Computed values

## CuAgBrCl3 (No. 1)
rev-vdW-DF2 results
remark: doubtful: the cells may be in different spin or electronic states, so their differences needn't come from the stated change
mixing energy relative to Ag2BrCl3 and Cu2BrCl3 in the Pm structure: 1.102 meV atom⁻¹